Calculated properties

orthorhombic HfZrTi2O8 in Pmm2, +1.5% shear strain between [001] and [010]; r2SCAN+D3(BJ)-ATM; direction-averaged hole mass m_h (harmonic mean): 1.911 m_0; total energy per atom referenced to zero strain: 0.263 meV/atom; shear stress σ_s: 0.437 GPa
cubic ordered AlAs0.75P0.25 in P-43m; DFT-r2SCAN; direction-averaged hole mass m_h (harmonic mean): 0.288 m_0
tetragonal ScNbO4 in I-4m2; revTPSS; direction-averaged hole mass m_h (harmonic mean): 2.386 m_0
triclinic Y2Ga2AlInN6 in P1, -0.75% uniaxial strain along [001]; DFT (LDA); direction-averaged hole mass m_h (harmonic mean): 1.512 m_0; total energy per atom referenced to zero strain: 0.330 meV/atom; uniaxial stress (+ tensile, − compressive): -0.989 GPa
tetragonal HfWO5 in I4mm; DFT-PBE (remark: doubtful); direction-averaged hole mass m_h (harmonic mean): 1.601 m_0
orthorhombic NaBBr4 in Cmcm; PBE+D3(BJ) (remark: doubtful: it relaxed to a cell whose proportions differ from the given one's by over 8%); direction-averaged hole mass m_h (harmonic mean): 2.148 m_0
tetragonal Al5N4As in I-4; DFT-PBE (remark: doubtful); direction-averaged hole mass m_h (harmonic mean): 2.056 m_0
cubic AlSb, -1.5% biaxial strain in the (110) plane; DFT-PBE; direction-averaged hole mass m_h (harmonic mean): 0.173 m_0; total energy per atom referenced to zero strain: 4.372 meV/atom; average of the two in-plane principal stresses (tension taken as positive): -1.597 GPa [experimental value: unstrained AlSb (F-43m): hole mass 0.4 m_e (mean value)]
α-Si3N4, +1.5% biaxial strain in the (0001) plane; GFN1-xTB (tight binding); direction-averaged hole mass m_h (harmonic mean): 2.514 m_0
Y2HfTiO7 in Cm; DFT-PBEsol; direction-averaged hole mass m_h (harmonic mean): 1.504 m_0
monoclinic ordered Cd0.5Hg0.5S in Cm, +1% uniaxial strain along [100], other dimensions held; DFT-PBEsol (remark: doubtful: the gap is so narrow that the bands may be inverted); direction-averaged hole mass m_h (harmonic mean): 0.100 m_0
orthorhombic ordered Mg0.75Zn0.25O in Cmmm, -1.6% uniaxial strain along [010]; PBE+D3(BJ) (remark: doubtful); direction-averaged hole mass m_h (harmonic mean): 1.318 m_0